With r2SCAN meta-GGA, we obtain for Ta6V2Pd in Immm a unit-cell parameter a of 3.294 Å, a unit-cell edge length b of 9.472 Å, a cell length c of 9.604 Å, a ρ of 14.34 g cm⁻³, an average nearest-neighbor distance ⟨dNN⟩ of 2.749 Å and a minimum first-shell coordination distance d_min of Ta of 2.739 Å.
Calculations on L12 HfIr3 (at 2 GPa) with DFT (PBEsol) yield a DOS near EF (about ±0.2 eV) of 0.678 states/eV per atom, a mean magnitude of the group velocity on the Fermi surface of 5.116 10⁵ m/s, a G_Hill of 174.7 GPa, an isotropic Young's modulus in the Voigt–Reuss–Hill (VRH) scheme of 443.5 GPa, a single-crystal elastic constant C11 of 470.5 GPa and a single-crystal elastic constant C12 of 246.2 GPa.
Calculations on In4S3Se5 in Cm, #8 (Cm-ordered, unlike-pair fraction 44%) with vdW-DF2 (remark: doubtful: it includes the strain energy of another functional's geometry) yield a ΔHf of -0.30 eV per atom.
Calculations on rock-salt NY in Fm-3m, #225 with MS2 yield a ΔHf of -1.86 eV per atom. In the lab, NY (Fm-3m) shows a formation enthalpy of -71.5 kcal/mol (fcc, 298 K).
With HSE06 hybrid DFT, we obtain for Ac2HfN2S2 in I4/mmm (+3% uniaxial strain along [001], other dimensions held) a theoretical VBM–CBM gap of 2.01 eV.
Calculations on GeNi2V in I4/mmm, #139 with LDA (VWN) yield a DOS near EF (about ±0.2 eV) of 1.186 states/eV per atom, a mean magnitude of the group velocity on the Fermi surface of 1.707 10⁵ m/s, a degree of spin polarisation around EF of 24.77 % and a maximum site-projected spin moment of 0.390 Bohr magnetons.
Calculations on As2Sc3Se in P6_3/mmc, #194 with HSE06 hybrid DFT yield a theoretical VBM–CBM gap of 0.00 eV.
With MS-PBEl, we obtain for Ba3O8Rh2Sr in P-3m1, #164 (remark: doubtful: it includes the strain energy of another functional's geometry) a ΔHf of -1.69 eV per atom.